According to r2SCAN with the gap of HSE06, with independent particles, the bismuth tin oxide Bi<sub>2</sub>Sn<sub>2</sub>O<sub>7</sub> [I-42d] (gap: HSE06, wavelength: 193, period: 100, width: 30, height: 150) has an index of refraction of the film at 193 nm of 2.74 and a film extinction coefficient at 193 nm of 1.19.